Simulation summary

## monoclinic HfO2, O interstitial (O_{i}), total magnetic moment 0 μB for q = +2 and 1 μB for q = +1
r2SCAN meta-GGA results
remark: one charge would lose its carrier to a band; the host also self-traps holes; such energies were too low in their lab check
optical ionization energy (vertical) for hole detrapping from charge +2: 3.34 eV